1. orthorhombic LiScBaSSe2 (Cmcm, orthorhombic), +2% biaxial strain in the (100) plane: evGW0@r2SCAN calculated band gap 2.94 eV
2. cubic ScOF (scandium oxyfluoride) (F-43m, cubic): B1WC lowest Γ-point phonon frequency excluding acoustic modes (imaginary reported as negative) 281.5 cm⁻¹